Simulation summary

Within DFT (PBEsol), TiNH [F-43m] (+4.5% shear strain between [001] and [110]) is found to have a strain energy per atom of 0.206 meV/atom and a shear stress of 1.688 GPa.
Within PET-OMat-S (machine-learned potential), In2AlAsSb2 [P3m1] (biaxially strained by +1% in the (0001) plane) is found to have a strain energy per atom of 1.788 meV/atom and an average in-plane stress (σxx + σyy)/2 (tensile > 0) of 0.887 GPa.
Within r2SCAN meta-GGA, CdMgZnSSe2 [Cc] (+1.5% [010] uniaxial strain) is found to have a strain energy per atom of 0.990 meV/atom and a σ (uniaxial, tension positive) of 0.853 GPa.
Within PET-OMAD-S (machine-learned potential), cubic gallium(III) nitride (biaxially strained by -1.2% in the (110) plane) is found to have a strain energy per atom of 3.889 meV/atom and an average in-plane stress (σxx + σyy)/2 (tensile > 0) of -4.626 GPa.
Within r2SCAN+D3(BJ), Al4Se3S3 [Cm] (under uniaxial strain of +1% in the [001] direction, other dimensions fixed) is found to have a strain energy per atom of 0.860 meV/atom and a σ (uniaxial, tension positive) of 1.283 GPa.
Within MACE-MPA-0 (machine-learned potential), orthorhombic tridymite (silicon dioxide) [C2221] (-2% [001] uniaxial strain) is found to have a strain energy per atom of 1.286 meV/atom and a σ (uniaxial, tension positive) of -1.275 GPa.
Ge2Si [P-3m1] (+1.5% biaxial strain in the (0001) plane, other dimensions held) was studied in Tersoff (force field), where its strain energy per atom equals 6.226 meV/atom and its average in-plane stress (σxx + σyy)/2 (tensile > 0) equals 2.966 GPa.
Mo2SSe2Te [R3m] (biaxially strained by -1.2% in the (0001) plane) was studied in r2SCAN+D3(BJ), where its strain energy per atom equals 4.201 meV/atom and its average in-plane stress (σxx + σyy)/2 (tensile > 0) equals -2.744 GPa.
Within vdW-DF-C09, AlB3N4 [Cm] (+1.6% [100] uniaxial strain) is found to have a strain energy per atom of 1.318 meV/atom and a σ (uniaxial, tension positive) of 3.071 GPa.
Within DFT (PBEsol), gold monochloride [I41/amd] (+3% biaxial strain in (001), no Poisson relaxation) is found to have a strain energy per atom of 3.844 meV/atom and an average in-plane stress (σxx + σyy)/2 (tensile > 0) of 0.879 GPa.
CuHg2InSe4 [I-4] (biaxially strained by +0.5% in the (001) plane) was studied in DFT (PBEsol), where its strain energy per atom equals 0.192 meV/atom and its average in-plane stress (σxx + σyy)/2 (tensile > 0) equals 0.237 GPa.
Na2TlInBr4 [P2/m] (-3% [100] uniaxial strain) was studied in DFT-LDA, where its strain energy per atom equals 1.224 meV/atom and its σ (uniaxial, tension positive) equals -0.436 GPa.